- ordered W0.5Mo0.5 in Fd-3m: PBEsol with spin–orbit coupling resistivity rise at 300 K 0.38 % per K, resistivity at 77 K 0.84 μΩ cm, resistivity of 8nm wire along best of three axes at 300 K 19 μΩ cm, current weighted mean free path at 300 K 14 nm, Drude lifetime at 300 K 14 fs, electronic thermal conductivity by Wiedemann Franz at 300 K 100 W/(m K)
- La5AsTe4 in I4/mmm: PBEsol with spin–orbit coupling resistivity rise at 300 K 0.35 % per K, resistivity at 77 K 5.3 μΩ cm, resistivity of 8nm wire along best of three axes at 300 K 41 μΩ cm, current weighted mean free path at 300 K 7.1 nm, Drude lifetime at 300 K 11 fs, electronic thermal conductivity by Wiedemann Franz at 300 K 28 W/(m K)
- ScPtGe in Pnma: PBEsol with spin–orbit coupling resistivity rise at 300 K 0.35 % per K, resistivity at 77 K 7.1 μΩ cm, resistivity of 8nm wire along best of three axes at 300 K 38 μΩ cm, current weighted mean free path at 300 K 5.1 nm, Drude lifetime at 300 K 9.6 fs, electronic thermal conductivity by Wiedemann Franz at 300 K 19 W/(m K)
- Ti3Se in Cmcm: r2SCAN resistivity rise at 300 K 0.38 % per K, resistivity at 77 K 11 μΩ cm, resistivity of 8nm wire along best of three axes at 300 K 110 μΩ cm, current weighted mean free path at 300 K 3.0 nm, Drude lifetime at 300 K 11 fs, electronic thermal conductivity by Wiedemann Franz at 300 K 8.4 W/(m K)
- PdSbSe in P213: r2SCAN resistivity rise at 300 K 0.35 % per K, resistivity at 77 K 8.0 μΩ cm, resistivity of 8nm wire along best of three axes at 300 K 95 μΩ cm, current weighted mean free path at 300 K 9.1 nm, Drude lifetime at 300 K 13 fs, electronic thermal conductivity by Wiedemann Franz at 300 K 16 W/(m K)
- D019 yttrium trialuminide in P6_3/mmc: r2SCAN resistivity rise at 300 K 0.39 % per K, resistivity at 77 K 1.7 μΩ cm, resistivity of 8nm wire along best of three axes at 300 K 16 μΩ cm, current weighted mean free path at 300 K 12 nm, Drude lifetime at 300 K 16 fs, electronic thermal conductivity by Wiedemann Franz at 300 K 48 W/(m K)
- molybdenum boron carbide in Cmcm: r2SCAN (remark: Its bands change steeply within kT of the Fermi level, as in a semimetal, so the values depend strongly on where the functional puts the bands' edges) resistivity rise at 300 K 0.37 % per K, resistivity at 77 K 7.7 μΩ cm, resistivity of 8nm wire along best of three axes at 300 K 49 μΩ cm, current weighted mean free path at 300 K 3.9 nm, Drude lifetime at 300 K 4.9 fs, electronic thermal conductivity by Wiedemann Franz at 300 K 17 W/(m K)
- hexagonal Laves phase MgIr2: r2SCAN resistivity rise at 300 K 0.35 % per K, resistivity at 77 K 7.1 μΩ cm, resistivity of 8nm wire along best of three axes at 300 K 46 μΩ cm, current weighted mean free path at 300 K 3.5 nm, Drude lifetime at 300 K 6.4 fs, electronic thermal conductivity by Wiedemann Franz at 300 K 20 W/(m K)
- Th2Pd in I4/mcm: r2SCAN resistivity rise at 300 K 0.34 % per K, resistivity at 77 K 11 μΩ cm, resistivity of 8nm wire along best of three axes at 300 K 66 μΩ cm, current weighted mean free path at 300 K 3.1 nm, Drude lifetime at 300 K 6.5 fs, electronic thermal conductivity by Wiedemann Franz at 300 K 14 W/(m K)
- CaPd5As2 in Immm: r2SCAN resistivity rise at 300 K 0.35 % per K, resistivity at 77 K 15 μΩ cm, resistivity of 8nm wire along best of three axes at 300 K 77 μΩ cm, current weighted mean free path at 300 K 3.1 nm, Drude lifetime at 300 K 5.9 fs, electronic thermal conductivity by Wiedemann Franz at 300 K 9.9 W/(m K)
- Y2AlSi2 in Immm: r2SCAN resistivity rise at 300 K 0.39 % per K, resistivity at 77 K 2.7 μΩ cm, resistivity of 8nm wire along best of three axes at 300 K 27 μΩ cm, current weighted mean free path at 300 K 7.7 nm, Drude lifetime at 300 K 12 fs, electronic thermal conductivity by Wiedemann Franz at 300 K 28 W/(m K)
- ZrRuSb in F-43m: PBEsol with spin–orbit coupling resistivity rise at 300 K 0.36 % per K, resistivity at 77 K 9.6 μΩ cm, resistivity of 8nm wire along best of three axes at 300 K 70 μΩ cm, current weighted mean free path at 300 K 1.8 nm, Drude lifetime at 300 K 5.2 fs, electronic thermal conductivity by Wiedemann Franz at 300 K 12 W/(m K)
- CaZn2AlSi in Imm2: r2SCAN resistivity rise at 300 K 0.38 % per K, resistivity at 77 K 1.6 μΩ cm, resistivity of 8nm wire along best of three axes at 300 K 21 μΩ cm, current weighted mean free path at 300 K 18 nm, Drude lifetime at 300 K 17 fs, electronic thermal conductivity by Wiedemann Franz at 300 K 61 W/(m K)
- AlB2-type VB2 in P6/mmm: r2SCAN resistivity rise at 300 K 0.49 % per K, resistivity at 77 K 0.31 μΩ cm, resistivity of 8nm wire along best of three axes at 300 K 14 μΩ cm, current weighted mean free path at 300 K 9.6 nm, Drude lifetime at 300 K 16 fs, electronic thermal conductivity by Wiedemann Franz at 300 K 91 W/(m K)
- ScTe4 in P4/mcc: r2SCAN resistivity rise at 300 K 0.35 % per K, resistivity at 77 K 17 μΩ cm, resistivity of 8nm wire along best of three axes at 300 K 79 μΩ cm, current weighted mean free path at 300 K 3.9 nm, Drude lifetime at 300 K 6.5 fs, electronic thermal conductivity by Wiedemann Franz at 300 K 8.7 W/(m K)
- PtSbSe in P213: PBEsol with spin–orbit coupling resistivity rise at 300 K 0.35 % per K, resistivity at 77 K 9.3 μΩ cm, resistivity of 8nm wire along best of three axes at 300 K 85 μΩ cm, current weighted mean free path at 300 K 5.8 nm, Drude lifetime at 300 K 9.3 fs, electronic thermal conductivity by Wiedemann Franz at 300 K 15 W/(m K)
- ZrPtCu4 in F-43m: PBEsol with spin–orbit coupling resistivity rise at 300 K 0.36 % per K, resistivity at 77 K 5.1 μΩ cm, resistivity of 8nm wire along best of three axes at 300 K 68 μΩ cm, current weighted mean free path at 300 K 13 nm, Drude lifetime at 300 K 32 fs, electronic thermal conductivity by Wiedemann Franz at 300 K 25 W/(m K)
- NiAs-type CuSn: PBEsol with spin–orbit coupling resistivity rise at 300 K 0.35 % per K, resistivity at 77 K 1.1 μΩ cm, resistivity of 8nm wire along best of three axes at 300 K 16 μΩ cm, current weighted mean free path at 300 K 17 nm, Drude lifetime at 300 K 13 fs, electronic thermal conductivity by Wiedemann Franz at 300 K 130 W/(m K)
- Ni2SbTe2 in P6_3/mmc: r2SCAN resistivity rise at 300 K 0.35 % per K, resistivity at 77 K 5.8 μΩ cm, resistivity of 8nm wire along best of three axes at 300 K 39 μΩ cm, current weighted mean free path at 300 K 7.7 nm, Drude lifetime at 300 K 14 fs, electronic thermal conductivity by Wiedemann Franz at 300 K 24 W/(m K)
- ZrCu4Ag in F-43m: r2SCAN resistivity rise at 300 K 0.36 % per K, resistivity at 77 K 4.8 μΩ cm, resistivity of 8nm wire along best of three axes at 300 K 43 μΩ cm, current weighted mean free path at 300 K 4.2 nm, Drude lifetime at 300 K 9.2 fs, electronic thermal conductivity by Wiedemann Franz at 300 K 24 W/(m K)
- YAl2Ge2 in P-3m1: r2SCAN resistivity rise at 300 K 0.37 % per K, resistivity at 77 K 2.9 μΩ cm, resistivity of 8nm wire along best of three axes at 300 K 23 μΩ cm, current weighted mean free path at 300 K 9.7 nm, Drude lifetime at 300 K 12 fs, electronic thermal conductivity by Wiedemann Franz at 300 K 40 W/(m K)
- Nb2CAs MAX phase in P6_3/mmc: r2SCAN resistivity rise at 300 K 0.41 % per K, resistivity at 77 K 1.8 μΩ cm, resistivity of 8nm wire along best of three axes at 300 K 26 μΩ cm, current weighted mean free path at 300 K 7.3 nm, Drude lifetime at 300 K 10 fs, electronic thermal conductivity by Wiedemann Franz at 300 K 41 W/(m K)
- Nb5AlP2 in I4/mcm: r2SCAN resistivity rise at 300 K 0.38 % per K, resistivity at 77 K 4.0 μΩ cm, resistivity of 8nm wire along best of three axes at 300 K 45 μΩ cm, current weighted mean free path at 300 K 4.8 nm, Drude lifetime at 300 K 9.0 fs, electronic thermal conductivity by Wiedemann Franz at 300 K 22 W/(m K)
- Ti5Al2C3 in R-3m: r2SCAN resistivity rise at 300 K 0.45 % per K, resistivity at 77 K 0.96 μΩ cm, resistivity of 8nm wire along best of three axes at 300 K 21 μΩ cm, current weighted mean free path at 300 K 12 nm, Drude lifetime at 300 K 26 fs, electronic thermal conductivity by Wiedemann Franz at 300 K 46 W/(m K)